DFT results

Compound & Case & Method & Remark & Result \\
\hline
OH/H-terminated Si(100)-(2×1) (one of each per dimer, all OH on the same side of the row) after replacement of 3.4 OH per nm² by Cl & recoil ejection of Cl from the surface, one trajectory with 5.035 eV imparted along the outward normal to the topmost atom, Cl, held to the surface by 1 Cl-Si bond, 1.18 nm² surface cell at 0 K & r²SCAN molecular dynamics & - & gain in potential energy (at 10.18 fs) 0.92 eV; gain in potential energy (at 22.53 fs) 2.10 eV; gain in potential energy (at 37.93 fs) 3.12 eV; gain in potential energy (at 55.53 fs) 3.82 eV; gain in potential energy (at 79.73 fs) 4.13 eV; gain in potential energy (at 108.33 fs) 4.20 eV \\
bare NiAl(110) surface & F atom (bonded to 2 Al of the surface) of reacted ClF3 (split into Cl (on Al and Ni) and 3 × F (on Al)), coverage 1.08 × 10¹⁴ cm⁻² & r²SCAN on r²SCAN+rVV10 geometries & other products may be lower & Bader charge of F (ground state) -0.93 e; Bader charge of F (with the core hole, counting its charge) -0.14 e; adsorbate's gain of Bader electrons with the core hole (which overstates the charge transfer) 0.28 \\
SiCl$_{2}$CH$_{3}$(ads) → CH$_{3}$(ads) + SiCl$_{2}$(ads) on mixed-terminated (Ni/Si) NiSi(111) & - & rev-vdW-DF2 & this method missed its lab check & activation barrier from the adsorbed reactant 0.95 eV \\
CH$_{3}$CH(CH$_{3}$)OH on Rh(111) & - & RPBE//rev-vdW-DF2 & the same calculation in rev-vdW-DF2 missed its lab check & adsorption energy (negative if bound) 0.06 eV; formation energy (against CH4(g), H2O(g) and H2(g)) 2.65 eV \\